First-principles data

According to MACE-MPA-0 (machine-learned potential), CrNi5 (Cmmm) has a bulk modulus of 208 GPa.

At the SevenNet-0 (machine-learned potential) level, rhombohedral Mg2Co3As (R-3m) shows a bulk modulus of 121 GPa.